Si2H6* splitting into 2 SiH3* on Si-terminated CoSi2(111) precovered with 9.9 Cl per nm² (cell cross-section 1.12 nm^2) was studied in harmonic transition-state theory on optB88-vdW//rev-vdW-DF2 (remark: the same calculation in rev-vdW-DF2 missed its lab check on clean surfaces' barriers; the surface itself rearranges; the layer has a lower arrangement that the search missed; the layer rearranges into a higher form than its reference, and a lower one may exist; may include a further rebuilding of the surface; no saddle, and the path may rise further), where its log10 of the forward rate constant in s⁻¹ at 200 °C equals -30.9, its log10 of the forward rate constant in s⁻¹ at 300 °C equals -23.2 and its log10 of the forward rate constant in s⁻¹ at 400 °C equals -17.7.